First-principles data

## gas-phase dissociation WCl5(NEtMe)⁻ → WCl4(NEtMe) + Cl⁻
ωB97M-V//ωB97X-D3(BJ) results
remark: not checked against measurements; far from the other functionals
ΔE<sub>diss</sub>(0 K): 2.29 eV

## gas-phase dissociation AlMe2(CH2Ph)⁻ → AlMe2 + CH2Ph⁻
ωB97M-V//ωB97X-D3(BJ) results
remark: not checked against measurements
ΔE<sub>diss</sub>(0 K): 2.36 eV

## gas-phase elimination of an atomic oxygen anion from ReO<sub>2</sub>F<sub>3</sub>⁻ to leave ReOF<sub>3</sub>
ωB97M-V//ωB97X-D3(BJ) results
remark: not checked against measurements
ΔE<sub>diss</sub>(0 K): 7.14 eV

## gas-phase dissociation FeCpH(CO)⁺ (rearranged) → FeCpH⁺ (rearranged) + CO
ωB97M-V//ωB97X-D3(BJ) results
remark: not checked against measurements
ΔE<sub>diss</sub>(0 K): 1.43 eV

## the gas-phase dissociation SnMeCl⁺ → SnCl + CH3⁺
ωB97M-V//ωB97X-D3(BJ) results
remark: not checked against measurements
ΔE<sub>diss</sub>(0 K): 3.56 eV

## gas-phase dissociation SnH3(NEt2)⁺ → SnH3⁺ + NEt2
ωB97M-V//ωB97X-D3(BJ) results
remark: not checked against measurements
ΔE<sub>diss</sub>(0 K): 2.77 eV

## the gas-phase dissociation Si(NH2)(OMe)2⁺ → Si(NH2)(OMe) + OCH3⁺ (rearranged)
ωB97M-V//ωB97X-D3(BJ) results
remark: not checked against measurements
ΔE<sub>diss</sub>(0 K): 4.07 eV

## cleavage of free WCl<sub>4</sub>Br⁺ into WCl<sub>4</sub> and Br with the charge retained on the Br fragment
ωB97M-V//ωB97X-D3(BJ) results
remark: not checked against measurements
ΔE<sub>diss</sub>(0 K): 4.89 eV